First-principles data

According to HSE06 hybrid DFT, a substitutional La impurity at the Zr site adjacent to a substitutional Sc impurity at the Zr site (La(Zr)–Sc(Zr)) in monoclinic zirconia (remark: the host may rearrange around La_Zr–Sc_Zr(+1); a lower state of La_Zr–Sc_Zr(+1) may be missing) has a net spin moment at charge +1 of 1 μB. At the HSE06 hybrid DFT level, Au on Si's site next to interstitial Na in diamond cubic Si (space group Fd-3m) (remark: another spin is within 0.1 eV) shows a net spin moment at charge +1 of 1 μB and a net spin moment at charge 0 of 0 μB. According to HSE06 hybrid DFT, C on O's site next to Ti on In's site in bixbyite In2O3 (space group Ia-3) (remark: C_O–Ti_In(+7) has rearranged away from the named sites; the host may rearrange around C_O–Ti_In(+7); C_O–Ti_In(+7) may not be converged) has a net spin moment at charge +7 of 0 μB. At the HSE06 hybrid DFT level, a substitutional Ga impurity at the Hf site adjacent to a substitutional Mg impurity at the Hf site (Ga(Hf)–Mg(Hf)) in HZO (space group No. 7) (alloy with ordered site occupancy) (remark: some electrons of Ga_Hf–Mg_Hf(-5) may be the host's own; Ga_Hf–Mg_Hf(-5) may not be converged; the host may rearrange around Ga_Hf–Mg_Hf(-5)) shows a net spin moment at charge -5 of 0 μB. At the HSE06 hybrid DFT level, La on Hf's site next to Si on Hf's site in HfO2 (space group Pca21) (remark: the host may rearrange around La_Hf–Si_Hf(+1)) shows a net spin moment at charge +1 of 2 μB. At the HSE06 hybrid DFT level, a substitutional C impurity at the N site adjacent to a substitutional Zr impurity at the Al site (C(N)–Zr(Al)) in w-aluminum nitride (remark: C_N–Zr_Al(+4) may not be converged; another spin is within 0.1 eV) shows a net spin moment at charge +4 of 0 μB. According to HSE06 hybrid DFT, a substitutional Hf impurity at the Al site adjacent to a substitutional Hf impurity at the Al site (Hf(Al)–Hf(Al)) in α-alumina has a net spin moment at charge +2 of 0 μB, a net spin moment at charge +1 of 1 μB, a net spin moment at charge -1 of 1 μB and a net spin moment at charge -2 of 0 μB. According to HSE06 hybrid DFT, a substitutional C impurity at the O site adjacent to a substitutional Zr impurity at the Ga site (C(O)–Zr(Ga)) in β-gallium oxide (space group No. 12) (remark: C_O–Zr_Ga(+5) has rearranged away from the named sites; C_O–Zr_Ga(+5) may not be converged) has a net spin moment at charge +5 of 0 μB.